PET-OMat-S (machine-learned potential) predicts that CrB-type MnB (+2% biaxial strain in the (001) plane) has a strain energy of 8.964 meV/atom and an avg. in-plane stress (+ = tension) of 8.509 GPa.
r²SCAN+D3(BJ)-ATM predicts that monoclinic NbMoAs3 (C2/m) (-2.4% biaxial strain in the (100) plane) has a calculated VBM–CBM gap of 0.0 eV.
r2SCAN gives rhombohedral Al6BP7 (R3m) an average volume per atom of 19 A^3/atom.
r2SCAN gives orthorhombic GaAlZn2Y (P222_1) an average volume per atom of 18 A^3/atom.
optB88-vdW gives tetragonal CdCuAgSiSe4 (I-4) a heat of formation of -0.3 eV/atom.
r2SCAN gives tetragonal ordered Mo0.5W0.5Si2 (P4/nmm) (+2% biaxial strain in the (001) plane) an electronic density of states near the Fermi level (within about 0.4 eV) of 0.097 states/eV per atom, a strain energy of 16.49 meV/atom and an avg. in-plane stress (+ = tension) of 9.580 GPa.
r²SCAN+D3(BJ) predicts that trigonal MoTiNbS6 (P3m1) has an average volume per atom of 19 A^3/atom.
revTPSS predicts that cubic CuIr (Pm-3m) has a total magnetic moment per atom of 0.4 Bohr magnetons per atom.
LDA gives orthorhombic Al2InSb3 (Imm2) (+0.75% shear strain between [010] and [100]) a frequency of the lowest Γ-point optical mode (negative values denote imaginary frequencies) of 49.98 cm-1.
MACE-MPA-0 (machine-learned potential) predicts that monoclinic Fe2Mn2Sc4Si3Ge (Pm) (-1.5% biaxial strain in the (010) plane) (remark: doubtful: it relaxed to a cell whose proportions differ from the given one's by over 8%) has an average volume per atom of 15 A^3/atom.
r2SCAN predicts that hexagonal Cr6ZrGe6 (P6/mmm) (-2.25% uniaxial strain along [0001], other dimensions held) has an electronic density of states near the Fermi level (within about 0.4 eV) of 0.733 states/eV per atom, a strain energy of 10.04 meV/atom and an axial stress under uniaxial loading (tensile positive) of -10.53 GPa.
MACE-MPA-0 (machine-learned potential) gives tetragonal GaRu8 (I4/mmm) a polycrystalline shear modulus in the Voigt-Reuss-Hill approximation of 136.8 GPa, a VRH Young's modulus of 346.6 GPa, an elastic constant C11 of 400.6 GPa, an elastic constant C12 of 153.9 GPa, an elastic constant C13 of 174.0 GPa and an elastic constant C33 of 420.6 GPa.